DFT results

## charge-compensated Sc-doped tetragonal HfO2 (P42/nmc) with Sc on 6.25% of cation sites and vacancies on 1.56% of O sites, in-plane lattice fixed to the polar phase's (111) plane at -2% biaxial strain, most stable orientation of this phase, one Hf30Sc2O63 special quasirandom structure
HSE06 on r²SCAN+rVV10 geometries results
remark: not checked against measurements; the tetragonal cell is distorted, and is tetragonal only on average
top of the occupied states relative to that of the polar orthorhombic Pca2_1 film, anion-aligned: -0.06 eV
conduction-band offset relative to the polar Pca21 film (anion-aligned): 0.79 eV

## polar orthorhombic HfO2 (space group 29) with cation-site Y at 6.25% and compensating O vacancies on 1.56% of the O sublattice, in-plane lattice fixed to the polar phase's (001) plane at -1% biaxial strain, most stable orientation of this phase, one Hf30Y2O63 special quasirandom structure
HSE06 on r²SCAN+rVV10 geometries results
remark: not checked against measurements
top of the occupied states relative to that of the polar orthorhombic Pca2_1 film, anion-aligned: 0.00 eV
conduction-band offset relative to the polar Pca21 film (anion-aligned): 0.00 eV

## Sn-substituted Pca2₁ Hf0.5Zr0.5O2, 6.25% of cation sites, in-plane lattice fixed to the polar phase's (001) plane at +2% biaxial strain, most stable orientation of this phase, one Hf15Zr15Sn2O64 special quasirandom structure
HSE06 on r²SCAN+rVV10 geometries results
remark: not checked against measurements
top of the occupied states relative to that of the polar orthorhombic Pca2_1 film, anion-aligned: -0.02 eV
conduction-band offset relative to the polar Pca21 film (anion-aligned): 0.03 eV

## tetragonal (P42/nmc) Hf0.5Zr0.5O2 with uncompensated O vacancies on 3.12% of the O sites, in-plane lattice fixed to the polar phase's (111) plane at 0% biaxial strain, most stable orientation of this phase, one Hf16Zr16O62 special quasirandom structure
HSE06 on r²SCAN+rVV10 geometries results
remark: not checked against measurements
top of the occupied states relative to that of the polar orthorhombic Pca2_1 film, anion-aligned: 0.52 eV
conduction-band offset relative to the polar Pca21 film (anion-aligned): 0.08 eV

## HfO2 (polar orthorhombic, No. 29) doped with La and Nb on 6.25% and 6.25% of the cation sites respectively, in-plane lattice fixed to the polar phase's (001) plane at -2% biaxial strain, most stable orientation of this phase, one Hf28La2Nb2O64 special quasirandom structure
HSE06 on r²SCAN+rVV10 geometries results
remark: not checked against measurements
top of the occupied states relative to that of the polar orthorhombic Pca2_1 film, anion-aligned: -0.05 eV
conduction-band offset relative to the polar Pca21 film (anion-aligned): -0.08 eV

## scandium-doped HfO2, antipolar orthorhombic phase (Pbca), 12.5% of cation sites doped, 3.12% of oxygen sites vacant as compensation, in-plane lattice fixed to the polar phase's (111) plane at +2% biaxial strain, most stable orientation of this phase, one Hf28Sc4O62 special quasirandom structure
HSE06 on r²SCAN+rVV10 geometries results
remark: not checked against measurements
top of the occupied states relative to that of the polar orthorhombic Pca2_1 film, anion-aligned: -0.10 eV
conduction-band offset relative to the polar Pca21 film (anion-aligned): 0.12 eV

## polar orthorhombic ZrO2 (space group 29) with cation-site In at 6.25% and compensating O vacancies on 1.56% of the O sublattice, in-plane lattice fixed to the polar phase's (111) plane at 0% biaxial strain, most stable orientation of this phase, one Zr30In2O63 special quasirandom structure
HSE06 on r²SCAN+rVV10 geometries results
remark: not checked against measurements
top of the occupied states relative to that of the polar orthorhombic Pca2_1 film, anion-aligned: 0.00 eV
conduction-band offset relative to the polar Pca21 film (anion-aligned): 0.00 eV

## non-polar Pbcn phase of HfO2 with 12.5% of the cations replaced by Ce, in-plane lattice fixed to the polar phase's (111) plane at +2% biaxial strain, most stable orientation of this phase, one Hf28Ce4O64 special quasirandom structure
HSE06 on r²SCAN+rVV10 geometries results
remark: not checked against measurements
top of the occupied states relative to that of the polar orthorhombic Pca2_1 film, anion-aligned: -0.24 eV
conduction-band offset relative to the polar Pca21 film (anion-aligned): -0.11 eV